Simulation summary

With r2SCAN meta-GGA, we obtain for Zn replacing Co in tetragonal CsCo2Se2 [I4/mmm] (25% Zn) an average DOS within approximately ±0.4 eV of the Fermi level of 0.260 states/eV per atom, a spin polarisation in the vicinity of the Fermi level of -99.80 %, a M_tot per cell of 7 μB and a largest local spin magnetic moment μ_spin of 2.173 μB.
Calculations on the (11-20) surface plane of rhombohedral RbTmO2 [R-3m] (3.4 Å film) with mBEEF (remark: doubtful: it includes the strain energy of another functional's geometry) yield a specific surface energy of 0.65 J/m².
With r2SCANh, we obtain for S replacing O in 3R-CuAlO2 (1 in 14) a theoretical largest E_g near the Fermi energy of 3.042 eV and a theoretical E_gap (HOMO-LUMO) of 3.042 eV.
With r2SCAN meta-GGA, we obtain for Sn substituting for Sb in In3P2Sb [P21] (1 in 4) (remark: doubtful) an energy of substitution of 0.83 eV.
With HSE06 hybrid DFT, we obtain for the (10-10) surface of Y3Rh2Au3 [P-62m] (6.2 Å film) (remark: doubtful: it includes the strain energy of another functional's geometry) a specific surface energy of 1.52 J/m².
With r2SCAN+SOC, we obtain for Pd replacing Pt in rhombohedral Pt2CuIn4 [R-3m] (1 in 8) an average DOS within approximately ±0.4 eV of the Fermi level of 0.423 states/eV per atom.
With TM, we obtain for a neutral O vacancy (next to 2 Ir and 1 Mo) in MoIr3O8 [R-3] (24-atom cell, from the pure elements) (remark: doubtful: it includes the strain energy of another functional's geometry) a formation energy of 4.09 eV.
With HSE06 hybrid DFT, we obtain for a neutral In-site vacancy (site 2 of 5) in monoclinic In5Ga3N8 [Pm] (32-atom cell) an avg. 1NN radial relaxation around the defect (+ outward, − inward) of 0.180 Å and a max. displacement of host atoms of 0.300 Å.
Calculations on rock-salt HfN [Fm-3m] with r2SCAN+SOC yield an average DOS within approximately ±0.4 eV of the Fermi level of 0.275 states/eV per atom.
Calculations on the (010) surface plane of monoclinic LaCu2F6 [C2/m] (4.1 Å film) with r2SCAN meta-GGA yield a work function of 4.97 eV.
Calculations on the (11-20) surface plane of rhombohedral Co4Cu3 [R-3m] (4.9 Å film) with r2SCAN meta-GGA yield a specific surface energy of 2.25 J/m².
With DFT-LDA, we obtain for tetragonal Sc2ZrIn [I4/mmm] (remark: doubtful: it includes the strain energy of another functional's geometry) a heat of formation of -0.28 eV/atom.